r²SCAN predicts that Pd2PtZn2O8 [C2/m] has a mixing energy relative to Pd₃Zn₂O₈ and Pt₃Zn₂O₈ in the C2/m structure of -1.072 meV per atom.